* SiAs₄Se₈ [F4̄3m, No. 216]: r²SCAN+rVV10 volumetric mass density 4.91 g/cm³, E_hull (compound itself excluded from the hull) 47 meV/atom, E_coh 3.14 eV/atom